First-principles data

With B2GP-PLYP-D3(BJ)//ωB97X-D3(BJ), we obtain for the gas-phase dissociation SiCpCl3 → SiCpCl2 + Cl (remark: not checked against measurements) a bond dissociation energy at 0 K of 4.70 eV.

With r²SCAN-D4//ωB97X-D3(BJ), we obtain for the gas-phase dissociation CHFI2 → CHFI + I (remark: not checked against measurements) a bond dissociation energy at 0 K of 1.94 eV.